Relaxed structures from a DFT study of these cases:
- O on N's site with added H near the interface of Al2SiO5 on GaN(0001)
- O on N's site near the interface of Al2SiO5 on GaN(0001)

They can include metastable forms and reference structures, such as a clean host or a free molecule. Learned potentials proposed many of the starting structures, and made any amorphous part.

A periodic cell (Al30Ga75H5N74O77Si15, charge +2), relaxed in r2SCAN:
276
Lattice="11.4785 0 0 -0.4415 11.47 0 0.5053 -0.5656 23.5528" pbc="T T T"
N 3.587 0.925 0.03
N 7.239 8.609 0.042
N 0.994 10.137 0.044
N 0.468 1.667 0.062
N 2.696 3.965 0.08
N 8.075 5.555 0.077
N 10.284 7.848 0.066
N 9.382 10.873 0.08
Ga 8.458 0.727 0.485
Ga 5.386 1.496 0.482
Ga 7.571 3.735 0.535
Ga 3.637 7.533 0.515
Ga 5.85 9.837 0.545
Ga 10.685 3.009 0.634
Ga 4.507 4.516 0.566
Ga 1.416 5.296 0.613
Ga 9.878 6.004 0.596
Ga 6.696 6.829 0.607
Ga 0.586 8.331 0.648
Ga 2.819 10.555 0.573
Ga 2.242 2.197 0.675
Ga 8.937 9.081 0.714
Ga -0.331 11.382 0.707
N 8.472 0.69 2.478
N 5.397 1.447 2.476
N 7.598 3.74 2.512
N 4.508 4.498 2.547
N 3.618 7.561 2.532
N 5.848 9.884 2.526
N 2.292 2.195 2.611
N 10.69 2.982 2.59
N 1.427 5.295 2.578
N 9.826 6.041 2.57
N 6.723 6.811 2.575
N 0.562 8.333 2.597
N 8.947 9.1 2.643
N 2.757 10.621 2.56
N -0.346 11.381 2.637
Ga 6.718 0.191 3.15
Ga 5.833 3.232 3.141
Ga 4.949 6.285 3.147
Ga 4.085 9.336 3.139
Ga 3.647 0.936 3.164
Ga 0.527 1.707 3.232
Ga 8.911 2.47 3.156
Ga 2.751 4 3.175
Ga 11.144 4.767 3.196
Ga 8.042 5.524 3.157
Ga 1.888 7.058 3.213
Ga 10.272 7.815 3.214
Ga 7.152 8.591 3.18
Ga 0.999 10.118 3.208
Ga 9.347 10.903 3.206
N 6.723 0.188 5.127
N 8.926 2.465 5.125
N 5.829 3.231 5.114
N 2.742 3.991 5.149
N 8.04 5.522 5.13
N 4.949 6.287 5.121
N 7.147 8.594 5.149
N 4.073 9.352 5.141
N 3.632 0.94 5.157
N 0.537 1.699 5.192
N 11.144 4.763 5.157
N 1.875 7.063 5.178
N 10.266 7.832 5.195
N 0.989 10.122 5.197
N 9.366 10.894 5.168
Ga 7.593 3.731 5.739
Ga 9.806 6.025 5.737
Ga 6.707 6.797 5.744
Ga 8.909 9.109 5.75
Ga 2.764 10.629 5.684
Ga 11.567 -0.078 5.808
Ga 8.485 0.697 5.78
Ga 5.401 1.462 5.756
Ga 2.304 2.219 5.791
Ga 10.683 2.982 5.774
Ga 4.51 4.509 5.754
Ga 1.432 5.269 5.776
Ga 3.656 7.56 5.764
Ga 0.557 8.331 5.777
Ga 5.833 9.879 5.756
N 8.503 0.689 7.739
N 5.379 1.456 7.714
N 10.694 2.991 7.734
N 7.582 3.699 7.705
N 4.498 4.51 7.72
N 1.438 5.282 7.736
N 9.789 5.989 7.695
N 6.714 6.798 7.713
N 3.705 7.571 7.722
N 8.853 9.134 7.723
N 5.787 9.904 7.724
N 11.573 -0.087 7.787
N 2.3 2.195 7.775
N 0.825 8.444 7.752
O 2.769 10.653 7.779
Ga 6.725 0.215 8.347
Ga 7.993 5.467 8.305
Ga 3.668 1.012 8.433
Ga 0.51 1.72 8.399
Ga 8.938 2.474 8.378
Ga 5.811 3.246 8.364
Ga 2.752 4.006 8.397
Ga 11.16 4.761 8.371
Ga 4.972 6.26 8.407
Ga 2.018 6.999 8.4
Ga 9.775 7.693 8.446
H 0.105 8.113 8.388
Ga 7.066 8.602 8.358
Ga 4.118 9.288 8.448
Ga 9.344 10.886 8.44
Ga 0.988 10.23 8.511
N 8.066 5.55 10.229
N 6.709 0.232 10.264
N 8.945 2.495 10.336
N 5.805 3.268 10.308
N 11.167 4.76 10.313
N 1.891 7.054 10.312
N 10.276 7.811 10.257
N 7.13 8.576 10.298
N 3.633 0.911 10.372
N 0.496 1.698 10.356
N 2.738 4.011 10.364
N 4.929 6.265 10.365
N 4.056 9.309 10.367
N 9.307 10.859 10.411
N 0.983 10.191 10.464
Ga 2.277 2.215 10.899
Ga 7.59 3.792 10.868
Ga 9.824 6.016 10.883
Ga 6.709 6.779 10.907
Ga 0.574 8.331 10.912
Ga 5.837 9.899 10.913
Ga 8.434 0.723 10.98
Ga 5.407 1.471 10.951
Ga 10.693 3.009 10.997
Ga 1.429 5.301 10.99
Ga 8.882 9.045 11.037
Ga 11.477 -0.046 11.073
Ga 4.497 4.509 11.07
Ga 3.627 7.525 11.134
Ga 2.815 10.596 11.141
H 9.065 8.608 12.482
O 6.021 10.37 12.608
O 2.234 2.085 12.746
O 7.567 3.831 12.708
O 9.79 5.681 12.709
O 6.843 6.41 12.683
O 0.856 8.221 12.695
O 8.355 1.084 12.839
O 5.456 1.812 12.798
O 11.092 0.372 12.909
O 11.104 3.159 12.884
O 4.161 4.159 12.93
O 1.18 5.452 12.878
O 3.537 7.088 12.898
O 3.316 10.383 12.878
Al 7.115 2.257 13.424
Al 0.618 1.781 13.534
Al 11.127 4.829 13.522
Al 8.189 5.427 13.531
Al 3.865 2.215 13.619
Al 9.505 0.173 13.906
Al 2.188 6.586 13.852
O 8.146 10.075 14
Si 6.457 10.079 14.101
Si 0.534 8.807 14.16
Al 6.353 7.04 14.301
O 1.334 10.18 14.424
Si 2.874 10.757 14.38
Si 4.307 4.727 14.477
O 10.485 8.868 14.501
O 3.455 0.855 14.616
O 8.124 7.025 14.63
O 5.929 8.649 14.603
O 5.589 5.574 14.847
O 8.813 4.459 14.863
Al 8.832 8.623 14.881
O 1.16 7.524 15.038
O 7.117 2.415 15.087
O 4.103 3.217 15.147
O 2.981 5.486 15.127
O 6.488 -0.278 15.161
O 0.801 1.754 15.201
O 11.214 5.248 15.286
O 9.739 0.763 15.473
O 3.561 10.259 15.839
Si 9.78 4.755 16.053
Al 0.102 6.767 16.432
O 8.603 9.25 16.43
Al 1.08 0.856 16.591
Si 6.692 2.446 16.588
Al 5.628 -0.372 16.659
O 5.327 1.526 16.85
Al 3.659 2.41 16.793
O 10.12 3.381 16.893
O 0.769 10.604 16.867
Al 9.509 1.363 17.029
O 1.779 3.526 17.022
Al 2.788 5.055 17.013
O 9.693 6.124 16.958
O 6.632 3.905 17.223
O 2.711 0.991 17.301
O 1.468 6.206 17.417
O 11.157 8.176 17.366
Al 2.662 10.645 17.387
O 7.792 1.612 17.531
O 3.893 6.619 17.701
O 6.706 6.802 17.727
Al 0.243 3.256 17.758
O 4.037 3.903 17.757
O 6.529 10.141 17.765
O 11.319 1.401 17.902
Si 8.141 9.714 17.851
Si 0.392 9.442 17.955
O 9.371 -0.271 18.242
Al 8.427 6.747 18.233
O 2.025 9.071 18.183
O 4.211 10.816 18.212
Si 5.322 6.915 18.529
Al 2.416 7.349 18.451
Al 5.593 4.101 18.601
O 8.441 8.454 18.838
O 11.32 4.115 19.221
Al 5.436 10.08 19.225
O 11.248 10.194 19.206
Al 10.756 0.148 19.267
O 8.815 5.317 19.273
O 4.959 8.316 19.291
Al 7.544 1.723 19.387
O 9.164 2.548 19.463
O 6.209 2.821 19.638
O 5.396 5.6 19.556
Si 9.743 4.1 19.684
O 7.091 0.076 19.959
O 2.067 6.972 20.05
O 10.681 0.9 20.914
O 5.349 10.032 21.091
O 1.747 -0.368 21.304
O 1.415 2.566 21.3
O 10.096 3.826 21.314
O 2.329 4.726 21.298
O 9.389 7.294 21.302
O 6.355 7.498 21.348
O 8.046 9.862 21.347
O 7.658 1.958 21.35
O 4.611 2.605 21.414
O 2.929 9.044 21.368
Al 9.431 2.142 21.536
Si 6.24 2.93 21.505
Al 0.456 4.232 21.534
O 6.699 4.474 21.504
Al 5.672 5.873 21.496
O 0.293 6.03 21.475
Si 2.415 6.354 21.488
O 4.05 6.678 21.508
Al 4.61 8.435 21.511
O 0.227 8.655 21.456
Si 6.757 10.807 21.476
Al 7.934 8.141 21.683
Al 0.831 0.993 21.756
Al 3.05 3.204 21.779
Si 1.519 9.594 21.812
Si 10.875 7.318 21.855
H 4.041 0.361 22.561
H 8.546 5 22.609
H 9.893 10.228 22.613
N 7.18 -0.342 23.257
N 9.465 1.933 23.434
N 6.314 2.692 23.42
N 2.315 6.522 23.373
N 11.693 4.171 23.503
N 5.476 5.715 23.53
N 4.631 8.739 23.496

A periodic cell (Al30Ga75H5N74O77Si15, charge +2), relaxed in r2SCAN:
276
Lattice="11.4785 0 0 -0.4415 11.47 0 0.5053 -0.5656 23.5528" pbc="T T T"
N 3.589 0.918 0.036
N 7.241 8.605 0.033
N 0.467 1.665 0.065
N 2.698 3.961 0.073
N 8.072 5.552 0.07
N 10.285 7.842 0.064
N 0.996 10.132 0.063
N 9.383 10.873 0.082
Ga 8.456 0.728 0.483
Ga 5.39 1.495 0.483
Ga 7.568 3.733 0.533
Ga 3.643 7.526 0.509
Ga 5.858 9.834 0.543
Ga 10.68 3.011 0.627
Ga 4.509 4.513 0.565
Ga 1.414 5.286 0.605
Ga 9.875 5.994 0.584
Ga 6.698 6.827 0.606
Ga 0.585 8.315 0.638
Ga 2.83 10.547 0.566
Ga 2.245 2.196 0.67
Ga 8.936 9.077 0.704
Ga -0.336 11.386 0.705
N 8.473 0.689 2.476
N 5.4 1.444 2.476
N 7.599 3.739 2.508
N 4.511 4.496 2.546
N 3.622 7.555 2.527
N 5.854 9.88 2.525
N 2.295 2.192 2.606
N 10.688 2.98 2.583
N 1.426 5.286 2.568
N 9.825 6.032 2.555
N 6.726 6.809 2.574
N 0.562 8.32 2.606
N 8.949 9.099 2.63
N 2.763 10.615 2.587
N -0.342 11.377 2.657
Ga 5.838 3.232 3.146
Ga 4.103 9.319 3.144
Ga 0.999 10.104 3.099
Ga 6.718 0.187 3.154
Ga 3.654 0.947 3.167
Ga 0.53 1.722 3.226
Ga 8.909 2.471 3.159
Ga 2.756 3.998 3.175
Ga 11.142 4.767 3.195
Ga 8.044 5.521 3.162
Ga 4.955 6.281 3.154
Ga 1.901 7.038 3.205
Ga 10.255 7.802 3.203
Ga 7.159 8.587 3.188
Ga 9.333 10.895 3.205
N 6.716 0.182 5.126
N 8.924 2.466 5.124
N 5.838 3.236 5.114
N 2.752 3.98 5.144
N 11.145 4.769 5.149
N 8.043 5.522 5.129
N 4.951 6.289 5.124
N 4.099 9.333 5.14
N 3.646 0.957 5.153
N 0.539 1.729 5.18
N 1.892 7.029 5.16
N 10.249 7.816 5.16
N 7.168 8.59 5.15
N 9.346 10.893 5.159
N 1.008 10.136 5.322
Ga 2.878 10.655 5.7
Ga 11.475 0.022 5.813
Ga 8.466 0.705 5.787
Ga 5.418 1.476 5.769
Ga 2.311 2.222 5.809
Ga 10.673 3.004 5.782
Ga 7.598 3.74 5.759
Ga 4.516 4.51 5.763
Ga 1.438 5.238 5.789
Ga 9.798 6.016 5.769
Ga 6.711 6.796 5.76
Ga 3.656 7.549 5.791
Ga 0.522 8.168 5.798
Ga 8.923 9.099 5.793
Ga 5.863 9.864 5.779
H 0.939 10.038 6.342
N 8.5 0.69 7.737
N 5.379 1.453 7.719
N 10.697 2.978 7.731
N 7.6 3.733 7.714
N 4.499 4.51 7.719
N 1.436 5.273 7.736
N 9.834 6.041 7.71
N 6.702 6.8 7.713
N 3.638 7.57 7.736
N 8.933 9.099 7.743
N 5.819 9.877 7.735
N 11.58 -0.092 7.78
N 2.304 2.192 7.776
N 0.583 8.371 7.755
O 2.749 10.621 7.768
Ga 8.05 5.534 8.312
Ga 6.725 0.201 8.354
Ga 3.66 0.994 8.438
Ga 0.516 1.711 8.411
Ga 8.935 2.48 8.382
Ga 5.827 3.259 8.369
Ga 2.754 4.014 8.405
Ga 11.15 4.761 8.367
Ga 4.951 6.271 8.408
Ga 1.892 7.045 8.404
Ga 10.263 7.818 8.367
Ga 7.161 8.573 8.367
Ga 9.336 10.87 8.436
Ga 4.134 9.27 8.455
Ga 0.912 10.121 8.556
N 8.071 5.55 10.232
N 6.712 0.227 10.266
N 8.947 2.491 10.336
N 5.809 3.265 10.309
N 11.167 4.756 10.309
N 1.891 7.053 10.325
N 10.305 7.814 10.292
N 7.141 8.57 10.3
N 3.634 0.903 10.371
N 0.499 1.692 10.36
N 2.74 4.005 10.366
N 4.934 6.261 10.36
N 4.065 9.305 10.371
N 9.31 10.857 10.403
N 0.979 10.169 10.493
Ga 5.411 1.467 10.949
Ga 2.28 2.21 10.901
Ga 7.596 3.797 10.862
Ga 9.827 6.037 10.864
Ga 6.716 6.777 10.902
Ga 5.853 9.888 10.912
Ga 8.439 0.718 10.977
Ga 10.693 3.012 10.996
Ga 1.428 5.296 10.984
Ga 0.57 8.304 10.967
Ga 8.907 9.017 11.014
Ga 11.472 -0.051 11.077
Ga 4.501 4.509 11.068
Ga 3.631 7.515 11.129
Ga 2.821 10.588 11.141
H 9.035 8.656 12.488
O 6.012 10.367 12.609
O 2.236 2.08 12.748
O 7.569 3.831 12.704
O 9.79 5.678 12.7
O 6.837 6.406 12.68
O 8.353 1.084 12.836
O 5.455 1.815 12.795
O 0.946 8.198 12.753
O 11.09 0.373 12.911
O 11.106 3.16 12.885
O 4.157 4.159 12.925
O 1.177 5.457 12.874
O 3.558 7.073 12.896
O 3.308 10.401 12.886
Al 7.115 2.261 13.418
Al 0.618 1.782 13.533
Al 11.127 4.834 13.514
Al 8.192 5.43 13.52
Al 3.868 2.232 13.617
Al 2.162 6.637 13.824
Al 9.502 0.176 13.902
O 8.138 10.084 14.015
Si 6.45 10.081 14.101
Si 0.547 8.823 14.192
Al 6.348 7.042 14.292
O 1.329 10.209 14.44
Si 2.874 10.779 14.386
Si 4.285 4.752 14.466
O 10.487 8.882 14.479
O 3.468 0.876 14.63
O 8.123 7.028 14.623
O 5.929 8.651 14.611
O 5.572 5.587 14.849
O 8.799 4.465 14.866
Al 8.833 8.626 14.868
O 7.116 2.413 15.084
O 4.09 3.239 15.145
O 2.959 5.507 15.115
O 1.16 7.544 15.082
O 6.478 -0.274 15.159
O 0.8 1.749 15.201
O 11.208 5.255 15.283
O 9.739 0.765 15.47
O 3.555 10.269 15.845
Si 9.775 4.762 16.048
Al 0.098 6.768 16.445
O 8.618 9.227 16.435
Al 1.073 0.852 16.59
Si 6.687 2.449 16.582
Al 5.619 -0.369 16.654
O 5.321 1.531 16.848
Al 3.649 2.411 16.777
O 10.115 3.39 16.897
O 0.76 10.601 16.882
Al 9.505 1.367 17.022
O 1.771 3.526 17.013
Al 2.779 5.056 16.992
O 9.691 6.128 16.959
O 6.629 3.905 17.223
O 2.703 0.992 17.305
O 1.461 6.197 17.431
O 11.155 8.17 17.398
Al 2.658 10.648 17.394
O 7.788 1.614 17.528
O 3.89 6.629 17.702
O 6.703 6.805 17.735
Al 0.239 3.259 17.754
O 4.026 3.905 17.752
Si 8.141 9.708 17.845
O 6.528 10.135 17.759
O 11.311 1.403 17.902
Si 0.39 9.442 17.974
O 9.37 -0.274 18.236
Al 8.426 6.751 18.229
O 2.025 9.074 18.195
O 4.212 10.817 18.216
Al 2.41 7.347 18.45
Si 5.317 6.916 18.531
Al 5.581 4.099 18.594
O 8.434 8.456 18.847
O 11.322 4.106 19.232
Al 5.441 10.08 19.221
O 11.25 10.201 19.224
Al 10.751 0.15 19.261
O 8.816 5.32 19.273
O 4.958 8.315 19.308
Al 7.538 1.721 19.378
O 9.157 2.547 19.469
O 6.204 2.82 19.638
O 5.389 5.597 19.556
Si 9.739 4.1 19.683
O 7.092 0.072 19.952
O 2.07 6.983 20.056
O 10.678 0.9 20.913
O 5.352 10.034 21.093
O 1.751 -0.37 21.323
O 7.651 1.947 21.35
O 1.416 2.561 21.298
O 10.088 3.827 21.314
O 2.331 4.722 21.289
O 9.393 7.295 21.299
O 6.358 7.493 21.346
O 4.609 2.591 21.414
O 2.935 9.047 21.387
O 8.049 9.866 21.351
Al 9.425 2.141 21.528
Si 6.237 2.923 21.498
Al 0.453 4.227 21.514
O 6.698 4.466 21.503
Al 5.674 5.867 21.489
O 0.296 6.028 21.47
Si 2.418 6.349 21.485
O 4.053 6.675 21.512
Al 4.618 8.43 21.495
O 0.233 8.653 21.468
Si 6.76 10.811 21.473
Al 7.936 8.142 21.671
Al 0.826 0.991 21.754
Al 3.05 3.199 21.772
Si 1.523 9.592 21.822
Si 10.878 7.314 21.852
H 4.045 0.351 22.567
H 8.538 4.995 22.602
H 9.898 10.234 22.614
N 7.181 -0.344 23.258
N 9.463 1.932 23.429
N 6.313 2.688 23.419
N 2.318 6.514 23.372
N 11.693 4.166 23.491
N 5.48 5.71 23.527
N 4.638 8.733 23.499

A periodic cell (Al30Ga75H5N74O77Si15, charge +2), relaxed in r2SCAN:
276
Lattice="11.4785 0 0 -0.4415 11.47 0 0.5053 -0.5656 23.5528" pbc="T T T"
N 3.595 0.922 0.029
N 7.248 8.608 0.033
N 1.001 10.135 0.041
N 0.474 1.664 0.059
N 2.701 3.96 0.078
N 8.083 5.552 0.072
N 10.289 7.845 0.059
N 9.389 10.872 0.076
Ga 8.466 0.725 0.485
Ga 5.393 1.493 0.483
Ga 7.577 3.733 0.535
Ga 3.644 7.53 0.511
Ga 5.862 9.835 0.539
Ga 10.691 3.005 0.633
Ga 4.513 4.509 0.56
Ga 1.42 5.29 0.609
Ga 9.886 6.001 0.591
Ga 6.709 6.829 0.601
Ga 0.59 8.33 0.641
Ga 2.824 10.552 0.568
Ga 2.248 2.192 0.674
Ga 8.945 9.08 0.707
Ga -0.325 11.379 0.706
N 8.481 0.687 2.479
N 5.406 1.442 2.478
N 7.606 3.74 2.514
N 4.516 4.487 2.545
N 3.626 7.556 2.54
N 5.863 9.881 2.522
N 2.299 2.19 2.611
N 10.697 2.977 2.589
N 1.432 5.287 2.573
N 9.835 6.036 2.563
N 6.74 6.81 2.571
N 0.567 8.331 2.587
N 8.957 9.099 2.635
N 2.763 10.619 2.557
N -0.337 11.376 2.635
Ga 5.844 3.225 3.143
Ga 4.969 6.273 3.117
Ga 4.099 9.343 3.121
Ga 6.728 0.188 3.151
Ga 3.655 0.932 3.165
Ga 0.533 1.7 3.232
Ga 8.918 2.467 3.157
Ga 2.755 3.994 3.172
Ga 11.148 4.763 3.197
Ga 8.058 5.522 3.161
Ga 1.882 7.052 3.197
Ga 10.277 7.811 3.211
Ga 7.169 8.592 3.182
Ga 1.005 10.111 3.208
Ga 9.357 10.897 3.209
N 6.731 0.183 5.128
N 8.93 2.465 5.125
N 5.841 3.226 5.118
N 2.748 3.984 5.148
N 8.058 5.524 5.136
N 4.982 6.263 5.105
N 4.091 9.351 5.133
N 3.641 0.934 5.161
N 0.544 1.692 5.192
N 11.151 4.757 5.155
N 1.881 7.054 5.169
N 10.277 7.827 5.175
N 7.166 8.594 5.152
N 1 10.114 5.196
N 9.376 10.89 5.168
Ga 3.687 7.533 5.621
Ga 7.606 3.736 5.749
Ga 4.514 4.493 5.742
Ga 6.73 6.8 5.74
Ga 2.77 10.624 5.688
Ga 11.576 -0.086 5.815
Ga 8.496 0.694 5.779
Ga 5.411 1.456 5.76
Ga 2.307 2.211 5.793
Ga 10.689 2.976 5.772
Ga 1.434 5.261 5.776
Ga 9.825 6.031 5.761
Ga 0.555 8.327 5.802
Ga 8.935 9.102 5.777
Ga 5.854 9.874 5.764
H 2.761 8.295 7.328
N 8.507 0.695 7.736
N 5.376 1.458 7.719
N 10.693 2.968 7.73
N 7.592 3.739 7.713
N 4.479 4.523 7.711
N 1.42 5.246 7.737
N 9.826 6.042 7.713
N 6.673 6.819 7.707
N 3.526 7.703 7.684
N 8.933 9.1 7.741
N 5.838 9.896 7.733
N 11.585 -0.101 7.791
N 2.302 2.188 7.775
N 0.597 8.351 7.782
O 2.761 10.613 7.799
Ga 8.049 5.537 8.304
Ga 6.74 0.223 8.351
Ga 3.656 0.996 8.436
Ga 0.512 1.699 8.403
Ga 8.933 2.481 8.376
Ga 5.825 3.253 8.361
Ga 2.738 3.994 8.407
Ga 11.126 4.74 8.364
Ga 5.003 6.208 8.427
Ga 10.259 7.823 8.36
Ga 7.169 8.592 8.367
Ga 9.346 10.874 8.428
Ga 1.776 6.96 8.486
Ga 4.189 9.366 8.513
Ga 0.917 10.118 8.521
N 8.06 5.56 10.226
N 6.711 0.237 10.267
N 8.94 2.499 10.333
N 5.8 3.279 10.303
N 11.16 4.756 10.31
N 4.917 6.281 10.343
N 10.302 7.817 10.291
N 7.136 8.582 10.302
N 3.634 0.905 10.374
N 0.495 1.695 10.358
N 2.733 4.006 10.369
N 1.879 7.04 10.367
N 4.074 9.312 10.402
N 9.308 10.862 10.403
N 0.981 10.17 10.488
Ga 5.407 1.475 10.95
Ga 2.274 2.205 10.901
Ga 7.591 3.804 10.858
Ga 9.822 6.042 10.861
Ga 6.717 6.793 10.902
Ga 5.865 9.905 10.937
Ga 8.441 0.725 10.978
Ga 10.687 3.009 10.997
Ga 1.414 5.276 11.019
Ga 0.557 8.321 10.979
Ga 8.91 9.026 11.013
Ga 11.474 -0.051 11.071
Ga 4.488 4.51 11.072
Ga 3.62 7.528 11.144
Ga 2.806 10.598 11.154
H 9.021 8.651 12.485
O 6.005 10.404 12.625
O 2.232 2.086 12.748
O 7.56 3.839 12.699
O 9.781 5.684 12.695
O 6.815 6.407 12.674
O 8.354 1.093 12.837
O 5.452 1.826 12.793
O 0.945 8.194 12.761
O 11.088 0.374 12.908
O 11.097 3.16 12.886
O 4.152 4.169 12.923
O 1.164 5.449 12.894
O 3.553 7.064 12.899
O 3.303 10.383 12.892
Al 7.114 2.267 13.419
Al 0.613 1.783 13.534
Al 11.104 4.831 13.527
Al 8.183 5.435 13.517
Al 3.863 2.231 13.619
Al 2.155 6.634 13.835
Al 9.501 0.179 13.902
O 8.136 10.087 14.012
Si 6.45 10.091 14.112
Si 0.542 8.823 14.2
Al 6.337 7.046 14.292
O 1.322 10.21 14.442
Si 2.87 10.772 14.391
Si 4.282 4.753 14.47
O 10.481 8.879 14.476
O 3.467 0.869 14.621
O 8.113 7.03 14.612
O 5.92 8.656 14.598
O 8.817 4.466 14.848
O 5.572 5.586 14.848
Al 8.828 8.627 14.869
O 7.108 2.423 15.083
O 4.083 3.239 15.142
O 2.96 5.512 15.12
O 1.157 7.545 15.089
O 6.482 -0.27 15.176
O 0.8 1.747 15.201
O 11.209 5.256 15.292
O 9.737 0.765 15.471
O 3.552 10.267 15.85
Si 9.772 4.759 16.05
O 8.605 9.232 16.431
Al 0.096 6.764 16.454
Al 1.066 0.842 16.588
Si 6.68 2.451 16.584
Al 5.616 -0.361 16.667
O 5.31 1.537 16.849
Al 3.633 2.42 16.786
O 10.113 3.382 16.884
O 0.757 10.594 16.881
Al 9.499 1.366 17.025
O 1.781 3.524 17.008
Al 2.784 5.062 17.003
O 9.681 6.125 16.958
O 6.628 3.908 17.222
O 2.697 0.989 17.301
O 1.462 6.198 17.437
O 11.147 8.168 17.398
Al 2.654 10.646 17.399
O 7.78 1.611 17.525
Al 0.242 3.254 17.741
O 3.89 6.627 17.701
O 6.703 6.803 17.73
O 4.028 3.91 17.756
Si 8.136 9.71 17.846
O 6.524 10.139 17.765
O 11.311 1.4 17.896
Si 0.384 9.438 17.977
O 9.366 -0.272 18.234
Al 8.423 6.747 18.236
O 2.019 9.071 18.2
O 4.207 10.821 18.222
Si 5.318 6.917 18.531
Al 2.413 7.348 18.458
Al 5.585 4.101 18.598
O 8.433 8.456 18.843
O 11.32 4.111 19.205
Al 5.437 10.08 19.227
O 11.24 10.199 19.221
Al 10.747 0.152 19.263
O 8.815 5.315 19.274
O 4.957 8.316 19.3
Al 7.542 1.724 19.381
O 9.164 2.545 19.453
O 6.208 2.823 19.638
O 5.392 5.6 19.556
Si 9.746 4.096 19.675
O 7.092 0.077 19.956
O 2.075 6.973 20.06
O 10.681 0.901 20.913
O 5.357 10.032 21.093
O 1.754 -0.37 21.303
O 7.663 1.958 21.346
O 1.419 2.563 21.297
O 10.102 3.82 21.305
O 2.336 4.722 21.299
O 9.397 7.296 21.293
O 6.363 7.496 21.345
O 8.053 9.867 21.345
O 4.615 2.597 21.416
O 2.94 9.048 21.369
Al 9.434 2.14 21.535
Si 6.244 2.927 21.502
Al 0.46 4.227 21.533
O 6.701 4.471 21.505
Al 5.679 5.872 21.492
O 0.294 6.023 21.471
Si 2.425 6.349 21.493
O 4.059 6.676 21.515
Al 4.619 8.434 21.506
O 0.239 8.649 21.452
Si 6.764 10.81 21.474
Al 7.942 8.144 21.673
Al 0.834 0.989 21.752
Al 3.054 3.198 21.777
Si 10.882 7.314 21.849
Si 1.527 9.593 21.809
H 4.051 0.36 22.56
H 8.554 4.994 22.603
H 9.899 10.23 22.608
N 7.187 -0.343 23.257
N 9.47 1.932 23.434
N 6.321 2.688 23.419
N 2.32 6.517 23.374
N 11.698 4.165 23.5
N 5.485 5.712 23.536
N 4.639 8.736 23.497
